DFT results

r2SCAN-D4//ωB97X-D3(BJ) gives the gas-phase dissociation P(iPr)Cl2 → P(iPr)Cl + Cl (remark: not checked against measurements) a bond dissociation energy (BDE) at 0 K of 3.43 eV.
ωB97M-V//ωB97X-D3(BJ) gives the dissociation of SeH(NCO) into Se(NCO) and H in the gas phase (remark: not checked against measurements) a bond dissociation energy (BDE) at 0 K of 2.95 eV.
PBE0-D3(BJ)//ωB97X-D3(BJ) predicts that the gas-phase dissociation As(OEt) → As + OEt (remark: not checked against measurements; a structure keeps a stray imaginary mode) has a bond dissociation energy (BDE) at 0 K of 2.62 eV.
ωB97M-V//ωB97X-D3(BJ) predicts that the gas-phase atomization of CaCl to Ca + Cl (remark: not checked against measurements) has a bond dissociation energy (BDE) at 0 K of 4.06 eV.
ωB97M-V//ωB97X-D3(BJ) predicts that the gas-phase dissociation FCN → CN + F (parent molecule: cyanogen fluoride) (remark: not checked against measurements) has a bond dissociation energy (BDE) at 0 K of 5.51 eV.
r2SCAN-D4//ωB97X-D3(BJ) predicts that the gas-phase dissociation SbCl2(SMe) → SbCl2 + SMe (remark: not checked against measurements) has a bond dissociation energy (BDE) at 0 K of 2.46 eV.
PBE0-D3(BJ)//ωB97X-D3(BJ) gives the gas-phase dissociation PH2(OSiMe3) → PH(OSiMe3) + H (remark: not checked against measurements) a bond dissociation energy (BDE) at 0 K of 3.10 eV.
CCSD(T)//ωB97X-D3(BJ) predicts that the gas-phase dissociation SiCl2(NCMe) → SiCl2 + MeCN (NCMe: acetonitrile) (remark: not checked against measurements) has a bond dissociation energy (BDE) at 0 K of 0.39 eV.
r2SCAN-D4//ωB97X-D3(BJ) gives the gas-phase dissociation ZnMe(tBu) → Zn(tBu) + CH3 (remark: not checked against measurements) a bond dissociation energy (BDE) at 0 K of 2.71 eV.
PBE0-D3(BJ)//ωB97X-D3(BJ) predicts that the dissociation of CH3CHF2 into CH3CF2 and H in the gas phase (parent molecule: 1,1-difluoroethane) (remark: not checked against measurements) has a bond dissociation energy (BDE) at 0 K of 4.07 eV.
CCSD(T)//ωB97X-D3(BJ) gives the gas-phase dissociation SiMeF2 → SiF2 + CH3 (remark: not checked against measurements) a bond dissociation energy (BDE) at 0 K of 1.75 eV.
PBE0-D3(BJ)//ωB97X-D3(BJ) gives the gas-phase dissociation V(iPr)Cl3 → VCl3 + iPr (remark: not checked against measurements) a bond dissociation energy (BDE) at 0 K of 1.57 eV.